ωB97X-D3(BJ) predicts that the association complex formed by HfH₂F₂ and AlH₃ in the gas phase before they exchange ligands to yield HfH₃F and AlH₂F (spin singlet) has a H-Al Mayer bond order (extra bond between the reactants) of 0.66 and a net charge of the first reactant fragment from Hirshfeld population analysis of -0.10 e.